DFT results

| Crystal | System | Functional | Remark | Result |
|---|---|---|---|---|
| unsupported 5-cation-layer (111) slab cleaved from ferroelectric o-Hf₀.₅Zr₀.₅O₂ (Pca21) | polarization along c, alternating Hf and Zr planes, 2 O per 45 Å² cell on each surface replaced by 2 F each | r2SCAN+rVV10 | not checked against measurements; the k-mesh can miss a band edge | depth of the bulk conduction band minimum below the vacuum level of the positive polar face 2.03 eV; bulk-referenced electron affinity (negative polarization face) 5.19 eV |
| unsupported 8-cation-layer (011) slab cleaved from ferroelectric o-HfO₂ (Pca21) | polar axis c, in-plane lattice relaxed, with areas as cut, with 1 × (OH⁻ added on the positive face and H⁺ added on the negative face) per 37 Å² cell | HSE06 on r2SCAN+rVV10 geometries | not checked against measurements; sensitive to the arrangement of H; the k-mesh can miss a band edge | depth of the bulk conduction band minimum below the vacuum level of the positive polar face 2.03 eV; bulk-referenced electron affinity (negative polarization face) 0.86 eV |
| a free-standing (001) film of 2 cation layers cut from polar orthorhombic (Pca21) ZrO2 | polar axis c, with 2 H2O taken up on each face and 1 × (H⁺ taken off on the positive face and H⁺ added on the negative face) per 27 Å² cell | one-shot HSE06 on r2SCAN+rVV10 orbitals and geometries | not checked against measurements; sensitive to the arrangement of H; the k-mesh can miss a band edge | depth of the bulk conduction band minimum below the vacuum level of the positive polar face 1.37 eV; bulk-referenced electron affinity (negative polarization face) 1.00 eV |
| isolated TiO₂(112) slab of 6 cation layers cleaved from bulk anatase (I41/amd) | 1 HCl(ads) per side per cell, cell area 29 Å² | one-shot HSE06 on r2SCAN+rVV10 orbitals and geometries | not checked against measurements; sensitive to the arrangement of H; one-shot gaps come out too wide in this compound; the k-mesh can miss a band edge | E_vac − E_CBM averaged over both faces 5.11 eV; calculated Eg (counting any surface states) 4.1 eV |
| free-standing rock-salt (Fm-3m) MgO(110) slab with 7 cation layers | pristine surface | r2SCAN+rVV10 | not checked against measurements; the k-mesh can miss a band edge | electron affinity E_vac − EC (bulk EC, avg. of both faces) 0.15 eV |
| a free-standing (11-20) film of 6 cation layers cut from α (corundum, R-3c) Al2O3 | indexed on a 4.8 × 4.8 × 13.0 Å cell, with 2 NH3 taken up on each face per 36 Å² cell | one-shot HSE06 on r2SCAN+rVV10 orbitals and geometries | not checked against measurements; the lowest empty level may be a vacuum state; sensitive to the arrangement of H; the k-mesh can miss a band edge | E_vac − E_CBM averaged over both faces 0.58 eV; calculated Eg (counting any surface states) 5.2 eV |
| β-Ga₂O₃(2̄01) slab in vacuum (6 cation layers, bulk space group C2/m) | 2×1 slab with HF adsorbed on both sides, 2 per 45 Å² on each, indexed to a 12.2 × 3.0 × 5.8 Å cell | r2SCAN+rVV10 | not checked against measurements; sensitive to the arrangement of H; the k-mesh can miss a band edge | electron affinity E_vac − EC (bulk EC, avg. of both faces) 4.14 eV |